Calculated properties

LuFrSe₂ (R3̄m), (112̄0) face, 8.2 Å thick film; HSE12s; conduction band minimum below the vacuum level: 1.95 eV
Zn₂SrF₆ (P3̄1m), (112̄0) face, 8.0 Å thick film; optB88-vdW; conduction band minimum below the vacuum level: 3.76 eV